First-principles data

According to r2SCAN+rVV10, TiCo<sub>3</sub>Se<sub>4</sub> (space group P-4, No. 81) has a computed band gap of 0.2 eV.